With harmonic transition-state theory on r2SCAN+rVV10//rev-vdW-DF2, we obtain for the reaction Ru(acac)2(CO)2* → Ru(acac)(CO)2* + acac* on Ru(0001) precovered with 1.9 acac per nm² (1.59 nm² cell, acac: acetylacetonate) (remark: the same calculation in rev-vdW-DF2 missed its lab check on clean surfaces' barriers; a lower path may have been missed; any barrier to entering the layer is left out; DFT didn't follow the whole path; may be too fast, as any rise to the separated fragments isn't counted) a log10 of the reaction probability per collision from the gas (300 °C, if the layer doesn't block it) of 0.0. Calculations on the reaction MoH2Cp2* → MoHCp2* + H* on Mo(110) precovered with 1.1 (Cp) per nm² (A = 1.75 nm²) with harmonic transition-state theory on r2SCAN+rVV10//rev-vdW-DF2 (remark: the same calculation in rev-vdW-DF2 missed its lab check on clean surfaces' barriers; the barrier may be far too high, as the path may not begin at the reactant's lowest pose; only an estimate, as no saddle converged; may be too fast, as any rise to the separated fragments isn't counted) yield a log10 of the reaction probability per collision from the gas (300 °C, if the layer doesn't block it) of 0.0. Calculations on the reaction Rh(EtCp)(chd)* → Rh(cyclo[C(CHCH3)CHCHCHCH])(chd)* + H* on Rh(111) precovered with 10.2 H per nm² (1.57 nm² cell, chd: 1,3-cyclohexadiene) with harmonic transition-state theory on r2SCAN+rVV10//rev-vdW-DF2 (remark: the same calculation in rev-vdW-DF2 missed its lab check on clean surfaces' barriers; any barrier to entering the layer is left out; the slab's lower magnetic state isn't used; may be too fast, as any rise to the separated fragments isn't counted) yield a log10 of the reaction probability per collision from the gas (300 °C, if the layer doesn't block it) of 0.0.